Simulation summary

Crystal & Space group & Functional & Product of resistivity and electron mean free path along the least favourable axis [×10⁻¹⁶ Ω m²] \\
\hline
Ta-Nb-Bi compound TaNb12Bi3 & Pmmm & r2SCAN & 34.5 \\
barium palladium germanide (BaPd2Ge) & Cmcm & r2SCAN & 106 \\